DFT results

formula; symmetry; system; functional; calculated Eg (direct) [eV]; observed
HgGa₄Sb₄Te; R3m, #160; (11-20) slab, 6.5 Å thick; DFT-HSE06; 1.092; -
CuInS₂; Pnma, #62; (100) slab, 12.8 Å thick; DFT-HSE06; 1.808; bulk CuInS2 (I-42d): band gap = 1.53 eV (bulk)
MoSeTe; Pnnm, #58; freestanding sheet, number of layers: 3; HSE06+D3; 1.530; -
InGaSSe; Cm, #8; freestanding sheet, number of layers: 3; HSE06@PBE; 2.541; -
TlHfS₂F; P2₁/m, #11; (100) slab, 15.0 Å thick; DFT-HSE06; 2.325; -
Fr₂NaAsBr₆; Fm-3m, #225; -; HSE12; 3.684; -
InAl₂B₂As₅; Cm, #8; (010) slab, 5.6 Å thick; HISS; 0.944; -
MgZn2P2; P-3m1; -; HISS; 2.395; -